Formula  Space group  Case  Theory  Remark  Result
fluorinated monoclinic HfO2(-111), with 18.3 F per nm²  -  one impact of a neutral 25 eV Kr atom, incident along the normal, on a line that passes 1.14 Å from F 1.0 Å above the top and 1.30 Å from Hf 0.5 Å below the top, slab at 0 K  r2SCAN molecular dynamics  not checked against measurements; one trajectory, not a mean  polar exit angle θ_f of scattered Kr, measured from the normal 22 °; Kr scattering angle on reflection (0 = undeflected) 158 °
an O vacancy near the interface of SiO2 on Ge(001)  -  2.8 Å into the amorphous SiO2 from interface 2, at a site bonded to 2 Si  HSE06  one site in one model; one charge is only metastable; this method missed its lab check  (+1/0) charge transition level above the Ge VBM -1.80 eV; distance of the (+1/0) trap level below E_C of Ge 2.47 eV; +1/0 CTL referenced to the VBM of amorphous SiO₂ 1.88 eV; trap level (+1/0) below E_C of a-SiO₂ 5.59 eV
Hf₀.₅Zr₀.₅O₂ (polar orthorhombic Pca2₁) doped with Pr on 6.25% of the cation sublattice and charge-balanced by vacancies on 1.56% of O sites  -  stress-free, one quasi-random Hf15Zr15Pr2O63 cell, uniform polarization reversal through the tetragonal structure  LDA  the same calculation in r2SCAN+rVV10 missed its lab check; the tetragonal structure is distorted; real films switch at far lower fields  theoretical intrinsic coercivity from the steepest slope of the polarization-reversal path, forward 15.0 MV/cm; backward-switching intrinsic E_c, from the steepest gradient of the energy–polarization path 10.7 MV/cm
cubic iridium  Fm3̄m  unsupported nanowire of diameter 1.52 nm with its axis along [111], made, 85 atoms per repeat  r2SCAN  -  mean change in bond length after relaxation, relative to the as-cut structure -1.2 %; greatest width of the nanowire between atomic centres 14.0 Å
the gas-phase reaction TiMe(OMe)3 → Ti(OMe)3 + Me  -  -  a collision-limit estimate on PBE0-D3(BJ)  not checked against measurements  common logarithm of an upper bound on the high-pressure-limit rate constant in s⁻¹ at 200 °C -6.7; common logarithm of an upper bound on the high-pressure-limit rate constant in s⁻¹ at 300 °C -2.3; common logarithm of an upper bound on the high-pressure-limit rate constant in s⁻¹ at 400 °C 0.9
fluorinated β-Ga2O3(010), with 11.6 F per nm²  -  reaction Ga(NH2)2* + F* → Ga vacancy + GaF(NH2)2(g) at a top Ga atom (originally bonded to 3 F and 2 O), 1.37 nm² cell  rev-vdW-DF2//r2SCAN+rVV10  not checked against measurements; the surface is metastable, as it has a lower form  etch product desorption energy 5.33 eV
hydrogenated amorphous silicon, with 10% H (modelled as H12Si108)  -  reaction Si-H + HBr → Si-Br + H2 of one molecule with one Si-H bond, at one 1.49 Å bond picked for a low transition state, with the attacked Si bonded to H at 1.49, Si at 2.37, Si at 2.42 and Si at 2.48 Å, and the leaving H to 1 Si  transition-state theory on r2SCAN+rVV10  not checked against measurements; a learned potential made the glass; other bonds change too; some cells of the glass have a lower form; the highest of 3 saddles; a higher saddle may lie on the way; the gap nearly closes, so one determinant may be unreliable; no tunnelling or back reaction  log10(r/s⁻¹) for the per-bond rate r at 400 °C and an equilibrium gas pressure of 1 bar 4.4; log10(r/s⁻¹) for the per-bond rate r at 900 °C and an equilibrium gas pressure of 1 bar 5.9
Au(111) (clean surface)  -  ordered monolayer of the thiol C11H22S (R-SH → RS* + ½ H2, R = undec-10-enyl), 3.92 molecules per nm², 2 per cell  BEEF-vdW on rev-vdW-DF2 geometries  this kind of calculation missed its lab check; without the metal adatoms that real thiolates bind; such changes were mostly too negative; without the herringbone reconstruction  WF shift vs. uncoated substrate -1.00 eV